DFT results

Calculations on MgV₄GaC₂ (space group P6̄m2) with r²SCAN yield an ε1 at 633 nm of 3.6 and an optical dielectric constant (imaginary part, 633 nm) of 21.

With r²SCAN, we obtain for ScRhIn (space group Pnma) an ε1 at 633 nm of 1.9 and an optical dielectric constant (imaginary part, 633 nm) of 24.